Calculated properties

crystal & system & theory & remark & result \\
\hline
initially bare amorphous InGaZnO4, after adsorbing 6.0 HF per nm² & 1.16 nm² cell & r²SCAN+rVV10 & a rebuilt layer, which a real surface needn't reach; one patch of a glass that a learned potential made & average Bader charge, before surface modification, on surface O atoms that receive 1 added H -1.24 e; average Bader charge on surface O atoms with 1 added H, after surface modification -1.25 e; mean length of the intact back bonds to Ga, In, Zn before the modification (surface O bonded to 1 H of the added atoms) 1.913 Å; mean length of the intact back bonds to Ga, In, Zn after the modification (surface O bonded to 1 H of the added atoms) 1.996 Å \\
pristine MgO(100) after adsorption of 2.8 HF/nm² & simulation cell with a 1.41 nm² cross-section parallel to the surface & r²SCAN+rVV10 & a rebuilt layer, which a real surface needn't reach & average Bader charge, before surface modification, on surface O atoms that receive 1 added H -1.74 e; average Bader charge on surface O atoms with 1 added H, after surface modification -1.54 e; starting mean length of the surviving O–Mg back bonds at surface O to which 1 added H will be bonded 2.104 Å; mean bond distance from surface O carrying 1 added H to its back-bonded Mg neighbours, intact bonds, after modification 2.152 Å \\
amorphous HfO$_{2}$ surface with a starting OH density of 6.7 nm⁻², of which 0.8 nm⁻² has been replaced by fluorine & simulation cell with a 1.20 nm² cross-section parallel to the surface & r²SCAN+rVV10 & one patch of a glass that a learned potential made & average Bader charge, before surface modification, on surface Hf atoms that receive 1 added F 2.74 e; average Bader charge on surface Hf atoms with 1 added F, after surface modification 2.76 e; starting mean length of the surviving Hf–O back bonds at surface Hf to which 1 added F will be bonded 2.186 Å; mean bond distance from surface Hf carrying 1 added F to its back-bonded O neighbours, intact bonds, after modification 2.177 Å \\
copper (100) surface, bare before adsorption, with 3.9 × 10¹⁴ Cl atoms/cm² adsorbed & simulation cell with a 1.01 nm² cross-section parallel to the surface & r²SCAN+rVV10 & - & average Bader charge, before surface modification, on surface Cu atoms that receive 1 added Cl -0.02 e; average Bader charge on surface Cu atoms with 1 added Cl, after surface modification 0.13 e; mean interatomic distance, prior to modification, along the Cu–Cu back bonds that stay intact, for surface Cu binding 1 added Cl 2.499 Å; mean Cu–Cu back-bond length after modification, intact back bonds of surface Cu bonded to 1 added Cl 2.509 Å \\
initially clean w-ZnO(10-10) with 1.5 nm⁻² O exchanged for S & simulation cell with a 1.34 nm² cross-section parallel to the surface & r²SCAN+rVV10 & - & average Bader charge, before surface modification, on surface Zn atoms that receive 1 added S 1.27 e; average Bader charge on surface Zn atoms with 1 added S, after surface modification 1.16 e; starting mean length of the surviving Zn–O back bonds at surface Zn to which 1 added S will be bonded 1.959 Å; mean bond distance from surface Zn carrying 1 added S to its back-bonded O neighbours, intact bonds, after modification 1.955 Å \\
low-quartz SiO$_{2}$(0001), initially bare with surface Si-O-Si linkages, after 3.5 O per square nanometer are each substituted with 2 Cl & simulation cell with a 1.44 nm² cross-section parallel to the surface & r²SCAN+rVV10 & a rebuilt layer, which a real surface needn't reach & mean q$_{Bader}$(Si) before modification, lifted surface Si bonded to 1 added Cl atoms 3.35 e; Bader charge after modification (mean), lifted surface Si bonded to 1 added Cl 3.29 e; Si–O bond length before modification, averaged over the intact back bonds of raised surface Si bonded to 1 added Cl 1.607 Å; mean interatomic distance r(Si–O) in the modified structure for intact back bonds of outward-displaced surface Si coordinated by 1 added Cl 1.614 Å \\
amorphous Al$_{2}$O$_{3}$ with 5.4 HCl nm⁻² adsorbed on the clean surface & simulation cell with a 1.11 nm² cross-section parallel to the surface & r²SCAN+rVV10 & a rebuilt layer, which a real surface needn't reach; one patch of a glass that a learned potential made & average Bader charge, before surface modification, on surface Al atoms that receive 1 added Cl 2.59 e; average Bader charge on surface Al atoms with 1 added Cl, after surface modification 2.58 e; starting mean length of the surviving Al–O back bonds at surface Al to which 1 added Cl will be bonded 1.805 Å; mean bond distance from surface Al carrying 1 added Cl to its back-bonded O neighbours, intact bonds, after modification 1.877 Å \\
4H-SiC(0001), with one H on each top Si atom, after adsorbing 4.1 HF per nm² & simulation cell with a 0.98 nm² cross-section parallel to the surface & r²SCAN+rVV10 & a rebuilt layer, which a real surface needn't reach; on the hexagonally stacked one of this polytype's two terraces & average Bader charge, before surface modification, on surface C atoms that receive 1 added H -2.89 e; average Bader charge on surface C atoms with 1 added H, after surface modification -2.19 e; starting mean length of the surviving C–Si back bonds at surface C to which 1 added H will be bonded 1.883 Å; mean bond distance from surface C carrying 1 added H to its back-bonded Si neighbours, intact bonds, after modification 1.874 Å \\
Cl-covered GaAs(110) at a coverage of 1.5 Cl atoms/nm², starting from the clean surface & simulation cell with a 1.35 nm² cross-section parallel to the surface & r²SCAN+rVV10 & - & average Bader charge, before surface modification, on surface As atoms that receive 1 added Cl -0.63 e; average Bader charge on surface As atoms with 1 added Cl, after surface modification -0.10 e; starting mean length of the surviving As–Ga back bonds at surface As to which 1 added Cl will be bonded 2.435 Å; mean bond distance from surface As carrying 1 added Cl to its back-bonded Ga neighbours, intact bonds, after modification 2.488 Å \\
pristine InP(110) after adsorption of 6.1 HBr/nm² & simulation cell with a 1.47 nm² cross-section parallel to the surface & r²SCAN+rVV10 & a rebuilt layer, which a real surface needn't reach & average Bader charge, before surface modification, on surface In atoms that receive 1 added Br 0.88 e; average Bader charge on surface In atoms with 1 added Br, after surface modification 1.10 e; starting mean length of the surviving In–P back bonds at surface In to which 1 added Br will be bonded 2.522 Å; mean bond distance from surface In carrying 1 added Br to its back-bonded P neighbours, intact bonds, after modification 2.537 Å \\
β-Si$_{3}$N$_{4}$(0001) with 6.0 NH$_{2}$ and 6.0 NH per nm², after replacing 4.0 NH$_{2}$ per nm² by Cl & simulation cell with a 1.50 nm² cross-section parallel to the surface & r²SCAN+rVV10 & - & average Bader charge, before surface modification, on surface Si atoms that receive 1 added Cl 3.22 e; average Bader charge on surface Si atoms with 1 added Cl, after surface modification 3.18 e; starting mean length of the surviving Si–N back bonds at surface Si to which 1 added Cl will be bonded 1.723 Å; mean bond distance from surface Si carrying 1 added Cl to its back-bonded N neighbours, intact bonds, after modification 1.708 Å \\
initially bare Ni(110), after adsorbing 2.9 H per nm² & 0.68 nm² cell & r²SCAN+rVV10 & its electronic state is in doubt & average Bader charge, before surface modification, on surface Ni atoms that receive 1 added H -0.01 e; average Bader charge on surface Ni atoms with 1 added H, after surface modification 0.08 e; mean interatomic distance, prior to modification, along the Ni–Ni back bonds that stay intact, for surface Ni binding 1 added H 2.430 Å; mean Ni–Ni back-bond length after modification, intact back bonds of surface Ni bonded to 1 added H 2.436 Å \\